DFT results

orthorhombic Pca2_1 HfO$_{2}$ with Gd and Sc on 3.12% and 3.12% of the cation sites and compensating V_O on 1.56% of the O sites (unstressed, one Hf$_{30}$GdScO$_{63}$ SQS, uniform polarization inversion, polar → tetragonal → reversed polar) was studied in r2SCAN+rVV10 (remark: this method missed its lab check; real films switch at far lower fields), where its theoretical intrinsic coercivity from the steepest slope of the polarization-reversal path, forward equals 15.8 MV/cm and its intrinsic coercive field from the maximum slope of the switching path, backward equals 14.5 MV/cm.
A Zn atom (bonded to 4 O; 2.76 Å from the defect) at an O vacancy holding two H (charge +2; as one H on metal and a hydroxyl; the missing O was bonded to 2 In and 2 Zn; nearest metals In at 2.0 Å, Zn at 2.5 Å, In at 2.8 Å, Zn at 3.1 Å and Zn at 3.5 Å) in amorphous phase of In-Ga-Zn-O with 1:1:2 cation stoichiometry was studied in DFT (r2SCAN) (remark: not checked against measurements; a learned potential made the glass; without the cell's charged background, about 0.2 eV higher per unit of positive charge; with the core hole its sign may differ), where its Zn 1s binding energy shift in the initial-state approximation, relative to the Zn mean in the pristine film equals 0.57 eV and its ΔE$_{B}$(Zn 1s, initial state) with respect to the same site in the defect-free cell equals 0.32 eV.
The reaction O-H* + Ru(EtCp)2 → O-Ru(EtCp)* + EtCpH (Ru(EtCp)2 = bis(ethylcyclopentadienyl)ruthenium) at a full inhibitor layer of acetic acid (bound by AcOH + OH* → C2H3O2* + H2O; 5.4 per nm²) on a-Al$_{2}$O$_{3}$ slab with 7.2 surface OH per nm² (supercell area of 1.11 nm²) was studied in optB88-vdW//r2SCAN+rVV10 (remark: not checked against measurements; crowded by its periodic images; from a constrained structure, not a true saddle; one patch of a glass that a learned potential made; the reference layer relaxed to a lower form; the slab has a lower form), where its energy barrier with respect to the adsorbed state equals 6.04 eV.
Within PBEsol on r2SCAN geometries, an extra Cd atom in OSG (SiCOH) in which one quarter of the bridges are CH$_{2}$ (charge state +2, E$_{F}$ at midgap, averaged over the lowest-energy site of each cell) (remark: not checked against measurements; the glass is a bond-switching model) is found to have a dissolution energy relative to bulk Cd of 4.23 eV and a solution energy relative to a free cadmium atom of 3.03 eV.
One triplet O2 molecule in organosilicate glass (SiCOH) with CH3/Si = 1/3 (Si$_{30}$C$_{10}$O$_{55}$H$_{30}$ model) (lowest-energy site in one cell, centered 2.65 Å from the nearest atom of the pristine glass, shortest contact O–H 2.66 Å) was studied in r2SCAN+rVV10 (remark: not checked against measurements; the glass is a bond-switching model; the search can miss sites where the gas takes an electron or reacts), where its ΔE$_{sol}$ (free gas → dissolved state, negative if exothermic) equals -0.25 eV and its zero-point vibrational energy (ZPVE) correction to the solution energy equals 0.02 eV.
Within HSE06 on r2SCAN geometries, an In atom (bonded to 6 O; 2.56 Å from the defect) at interstitial H (charge -1; as a hydroxyl; nearest metals In at 2.5 Å, In at 2.6 Å, Zn at 2.6 Å, Zn at 2.7 Å and In at 2.9 Å) in amorphous phase of In-Ga-Zn-O with 5:1:6 cation stoichiometry (remark: such values missed their lab check, which had only other elements; a learned potential made the glass; it may ionize in a larger cell; metals trap two of the electrons, and in HSE06 such forms are almost never as stable as charge +1; includes a lasting rearrangement of the glass) is found to have a ¹¹⁵In C_Q of 287 MHz.
the L12 Al3Sc(111) / about 10 Å of melt-quenched TiN / L12 Al3Sc(111) junction (mean of 3 small samples, listed from the bottom up, close-packed rows parallel, the two leads twinned) was studied in DFT (r2SCAN) (remark: this method missed its lab check; a learned potential made the glass; the film has reacted with the leads; the parted faces rebuild; it has moments that may be an artifact), where its work of separation with relaxation, at the weakest rigid cut equals 2.09 J m⁻².
Within B2GP-PLYP-D3(BJ)//ωB97X-D3(BJ), the reaction PH$_{2}$I(g) + e⁻ → PH$_{2}$⁻(g) + I(g) (remark: not checked against measurements) is found to have a thermochemical threshold at 0 K of 0.96 eV.
One NO molecule in non-crystalline SiCN hydrogenated to 39 at.% H (cell formula Si$_{36}$N$_{22}$C$_{28}$H$_{54}$) (bottleneck of a single cell, ring of 13 Si + 10 C + 3 N, center 1.89 Å from nearest unperturbed host atom, min. contact N–H 2.14 Å) was studied in PBE0-D3(BJ) on r2SCAN+rVV10 geometries (remark: not checked against measurements; the glass is a bond-switching model; the search can miss sites where the gas takes an electron or reacts), where its E$_{TS}$ − E$_{gas}$ for permeation (TS: highest point of the easiest path through the glass, gas: free-gas reference state) equals 0.34 eV and its energy barrier for diffusion along the easiest path through the glass (highest point minus lowest-energy site) equals 0.63 eV.
the reaction Si(SiH$_{3}$)Cl$_{3}$(g) + e⁻ → Si(SiH$_{3}$)Cl$_{2}$⁻(g) + Cl(g) was studied in ωB97M-V//ωB97X-D3(BJ) (remark: not checked against measurements), where its thermochemical threshold at 0 K equals 2.11 eV.
Within DFT (r2SCAN), an O atom (bonded to 1 In, 1 Ga and 1 Zn; 3.94 Å from the defect) at interstitial H (charge +1; as a hydroxyl; nearest metals Ga at 2.4 Å, Ga at 2.5 Å, In at 2.5 Å, In at 2.6 Å and Zn at 3.3 Å) in amorphous-phase InGaZnO$_{4}$ (remark: not checked against measurements; a learned potential made the glass; without the cell's charged background, about 0.2 eV higher per unit of positive charge; with the core hole its sign may differ) is found to have an O 1s binding energy shift in the initial-state approximation, relative to the O mean in the pristine film of -0.01 eV and a ΔE$_{B}$(O 1s, initial state) with respect to the same site in the defect-free cell of 0.21 eV.
AlN in the flat-layer P6_3/mmc-type hexagonal structure (planarity imposed), with Ca on 8.33% and Zr on 8.33% of cation sites (stress-free, Al$_{40}$Ca$_{4}$Zr$_{4}$N$_{48}$ SQS supercell, one configuration) was studied in DFT (r2SCAN) (remark: not checked against measurements), where its a equals 3.385 Å and its c lattice parameter equals 4.311 Å.
Within DFT (r2SCAN), an interstitial P atom (P$_{\mathrm{i}}$) in rutile germanium(IV) oxide [P4$_{2}$/mnm] is found to have a Bader charge on P for defect charge state q = +5 of 3.87 e and a Bader charge on P for defect charge state q = +3 of 2.75 e.
Within PBE0-D3(BJ)//ωB97X-D3(BJ), the gas-phase dissociation Ta(NEt)F3 → Ta(NEt)F2 + F (remark: not checked against measurements) is found to have a BDE(0 K) of 6.36 eV.
Within optB88-vdW//rev-vdW-DF2, AlH2(EtCp) adsorbed on Al/Ni-terminated NiAl(110) (remark: the same calculation in rev-vdW-DF2 missed its lab check on binding energies; some starts fell apart, so it may be short-lived) is found to have a harmonic Gibbs free energy of adsorption at 10 Pa and 200 °C of -0.83 eV, a harmonic Gibbs free energy of adsorption at 10 Pa and 300 °C of -0.56 eV and a harmonic Gibbs free energy of adsorption at 10 Pa and 400 °C of -0.29 eV.
Within PBE0-D3(BJ)//ωB97X-D3(BJ), gaseous CoCl2(tmeda)⁺ (quintet, cation of: dichloro(tetramethylethylenediamine)cobalt) is found to have a triplet–quintet electronic energy gap, E(triplet) − E(quintet) of 0.45 eV.
orthorhombic Pca2_1 Hf$_{0.5}$Zr$_{0.5}$O$_{2}$ with Y and Ti on 6.25% and 3.12% of the cation sites and compensating V_O on 1.56% of the O sites (cell and ions relaxed to zero stress, single Zr$_{15}$Hf$_{14}$Y$_{2}$TiO$_{63}$ SQS cell, single-domain state, 1 along the long axis, 3 along P measured from the fluorite phase) was studied in DFT (LDA) (remark: not checked against measurements), where its stiffness coefficient C11 equals 391 GPa, its stiffness coefficient C22 equals 393 GPa, its stiffness coefficient C33 equals 389 GPa, its stiffness coefficient C23 equals 139 GPa, its stiffness coefficient C13 equals 134 GPa and its stiffness coefficient C12 equals 164 GPa.
Within DFT (r2SCAN), an O vacancy (charge +1; the missing O was bonded to 1 In and 3 Zn; nearest metals In at 2.2 Å, Zn at 2.2 Å, Zn at 2.3 Å, Zn at 2.5 Å and Zn at 3.7 Å) in amorphous phase of In-Ga-Zn-O with 2:1:2 cation stoichiometry (remark: not checked against measurements; a learned potential made the glass; it may ionize in a larger cell; this form is never the stable one in HSE06) is found to have a standard deviation of the complete electron paramagnetic resonance line shape from hyperfine coupling to indium, gallium and hydrogen nuclei of 482.0 mT, an RMS field spread σ$_{B}$ of the whole In, Ga and H EPR hyperfine pattern about its center of gravity (largest single-nucleus contribution excluded) of 26.4 mT and a participation ratio (PR) of the spin density as a fraction of a roughly 160-atom cell of 0.043.
Within DFT (r2SCAN), an In atom (neighbours O at 2.07, 2.12, 2.12, 2.16 and 2.20 Å; nearest metal Zn at 3.04 Å; 4.13 Å from the defect) at interstitial H (charge 0; as H on metal; nearest metals Zn at 1.7 Å, In at 2.1 Å, Zn at 2.6 Å, In at 2.8 Å and In at 3.0 Å) in amorphous phase of In-Ga-Zn-O with 2:1:1 cation stoichiometry (remark: a learned potential made the glass; the structure isn't a minimum in HSE06; this form is never the stable one in HSE06) is found to have a local s spin magnetization inside the PAW sphere of -0.002 electrons, an on-site p spin magnetisation within the PAW radius of -0.001 electrons and a net spin of d character in the atom's projector augmented-wave sphere of 0.001 electrons.
Within LAK on r2SCAN geometries, an In atom (neighbours O at 2.07, 2.09, 2.10, 2.17 and 2.34 Å; nearest metal Ga at 3.26 Å; 5.02 Å from the defect) at an O vacancy (charge +1; the missing O was bonded to 1 In and 2 Ga; nearest metals Ga at 1.5 Å, Ga at 2.5 Å, In at 2.6 Å, In at 3.4 Å and Ga at 3.6 Å) in amorphous In-Ga oxide (In:Ga = 1:5) (remark: a learned potential made the glass; this form is never the stable one in HSE06) is found to have a local s spin magnetization inside the PAW sphere of 0.003 electrons, an on-site p spin magnetisation within the PAW radius of 0.003 electrons and a net spin of d character in the atom's projector augmented-wave sphere of 0.001 electrons.
Within ωB97M-V//ωB97X-D3(BJ), the reaction IrO$_{2}$Cl$_{2}$(g) + e⁻ → IrO$_{2}$Cl⁻(g) + Cl(g) (remark: not checked against measurements) is found to have a thermochemical threshold at 0 K of -1.46 eV.
The reaction Ga(CH3)2* + F* + CH4(g) → Ga(CH3)3* + HF(g) at the added Ga atom (originally bonded to 6 F) on GaF$_{3}$(01$\bar{1}$2) with an extra GaF$_{3}$ formula unit (cell area 2.01 nm²) was studied in HSE06-D3(BJ)//r2SCAN+rVV10 (remark: not checked against measurements; a state may be metastable), where its ΔE of ligand uptake equals 1.87 eV.
Within rev-vdW-DF2, one Br-for-Al substitution 4.0 Å deep in Al$_{3}$Ta(110) with Al termination (remark: this method missed its lab check on pure metals) is found to have a substitution energy of Br for Al (Br referenced to gas-phase HBr minus ½ H$_{2}$, Al to solid Al) of 3.74 eV.
Within ωB97M-V//ωB97X-D3(BJ), the reaction GeF$_{2}$(OH)$_{2}$(g) + e⁻ → GeF$_{2}$(OH)⁺(g) + OH⁻(g) + e⁻ (remark: not checked against measurements) is found to have a thermochemical threshold at 0 K of 11.90 eV.